DFT results

According to DFT (r2SCAN), ZrTi2Rh4As4 (Pm) has a field gradient Vzz (Zr) of -6.04 ×10²¹ V/m², a field gradient's asymmetry (Zr) of 0.72, a quadrupole coupling size (Zr) of 25.7 MHz and a highest NQR line (Zr) of 7.12 MHz.

At the r2SCAN+rVV10 level, LaGaSe2 (C2) shows a field gradient Vzz (La) of 2.30 ×10²¹ V/m², a field gradient's asymmetry (La) of 0.18, a quadrupole coupling size (La) of 11.5 MHz, a highest NQR line (La) of 2.45 MHz, a field gradient Vzz (Ga) of -7.65 ×10²¹ V/m² and a field gradient's asymmetry (Ga) of 0.42.

At the DFT (r2SCAN) level, MoCoRu2 (P4/mmm) shows a field gradient Vzz (Mo) of -0.71 ×10²¹ V/m², a field gradient's asymmetry (Mo) of 0.31, a quadrupole coupling size (Mo) of 0.376 MHz, a highest NQR line (Mo) of 0.111 MHz, a field gradient Vzz (Co) of 3.26 ×10²¹ V/m² and a field gradient's asymmetry (Co) of 0.55.

According to r2SCAN+rVV10, Cs3Mg2PaS6 (C2/m) has a field gradient Vzz (Mg) of 0.23 ×10²¹ V/m², a field gradient's asymmetry (Mg) of 0.35, a quadrupole coupling size (Mg) of 1.12 MHz, a highest NQR line (Mg) of 0.328 MHz, a field gradient Vzz (Pa) of 15.8 ×10²¹ V/m² and a field gradient's asymmetry (Pa) of 0.05.